Computed values

HSE06 gives the (11-20) surface of InGa3PAs3 [R3m] (6.1 Å film) a computed band gap of 0.9 eV.
r2SCAN gives hexagonal Ba₄IrCuZn₂ (112̄0) [#187] (film thickness 8.9 Å) a work function of 2.5 eV.
r2SCAN+rVV10 predicts that a substitutional Zn impurity at the Cu site in tetragonal HfCuAl₅ [#123] (1 of 4 replaced) has a density of states within about 0.4 eV of the Fermi level of 0.409 states/eV per atom.
PBEsol gives orthorhombic ordered InAs₀.₄Sb₀.₆ [#44] an elastic Debye temperature of 208.9 K.
BEEF-vdW predicts that orthorhombic ScNiGa₂ [#63] has a density of states within about 0.2 eV of the Fermi level of 0.406 states/eV per atom.
DD-r2SCANH gives a substitutional Cl impurity at the F site (site 1 of 3) in monoclinic NiBiF₅ [#15] (1 of 20 replaced) (remark: not the ground state) a computed widest gap near the Fermi level of 6.438 eV, a computed gap between filled and empty levels of 6.438 eV, a net spin moment of the cell of 8 μB and a largest spin moment on one atom of 1.836 μB.
HSE03 gives a neutral P monovacancy in tetragonal CaPt₇Sb₂P₂ [#139] (24-atom host supercell) (remark: doubtful: the average over energy may be far from the value at the Fermi level itself, and can even change the other way) a density of states within about 0.4 eV of the Fermi level of 0.272 states/eV per atom.
PET-MAD-S 1.6 (machine-learned potential) gives orthorhombic Hf₂MoZn₂ (100) [#65] (film thickness 5.4 Å) a surface energy of 2.0 J/m².